compound, case, theory, remark, stable charge across the gap of Si [e]
O vacancy with added H and Cl near the interface of Si4O5N2 on Si(001), 0.3 Å into the a-Si4O5N2 from interface 1, r2SCAN, one site in one model; shallow levels aren't counted; its depth differs with its charge, 0.00
Si dangling bond with two Si back bonds and one O back bond near the Si(001)/HfSiO4 interface after Cl addition, "depth 0.7 Å in the Si, upper (001) face against HfSiO4, interface 1", HISS, one site in one model; shallow levels aren't counted; a lower structure may be missing, 0.00
N dangling bond (backed by two Si) with O in place of the N near the interface of nitrided SiO2 on Si(110), distance from interface 2 into the Si: 0.2 Å, HISS, one site in one model; shallow levels aren't counted, 0.00